Calculated properties

Sn₂Ge₂RuP₄ in P1 by DFT (PBEsol) (remark: doubtful) → mean electronic relative permittivity 19.97, long-wavelength refractive index (mean over directions) 4.469
Ba₂ZnCu in P4/mmm, on the lattice of Ba2AuCu by HSE06 hybrid DFT → density of states within about 0.2 eV of the Fermi level 0.919 states/eV per atom
lithium indium oxide (LiInO₂) in I4̄2d by DFT (PBEsol) (remark: without LO-TO splitting) → highest zone-center phonon frequency 593 cm⁻¹
BeCN₂ in I4̄m2 by optB86b-vdW → lowest optical phonon at the zone centre (negative if imaginary) 357.8 cm⁻¹
Y₆InBiO₂ in Fm3̄m, +1% uniaxial strain along [110] by HSE06 hybrid DFT → lowest optical phonon at the zone centre (negative if imaginary) 61.96 cm⁻¹
WSi2C3 in P3m1 by DFT (PBEsol) → density of states within about 0.2 eV of the Fermi level 0.267 states/eV per atom, shear modulus (Hill average) 134.1 GPa, Young's modulus (Hill average) 337.2 GPa, elastic constant C11 453.3 GPa, elastic constant C12 124.4 GPa, elastic constant C13 109.3 GPa
rock-salt ZrN in Fm-3m, -1.6% biaxial strain in the (110) plane by r2SCAN meta-GGA → density 7.393 g/cm³, mean distance to the nearest neighbour 2.256 Å, shortest distance from N to its first shell of neighbours 2.256 Å, longest distance from N to its first shell of neighbours 2.289 Å, strain normal to the (110) plane 1.217 % [expt.: unstrained ZrN (cubic, Fm-3m): density 7.09 g/cm³ (298 K)]
FrRb₂TaO₄ in I4̄2m, -2% biaxial strain in the (001) plane by r2SCAN meta-GGA (remark: without LO-TO splitting) → highest zone-center phonon frequency 835 cm⁻¹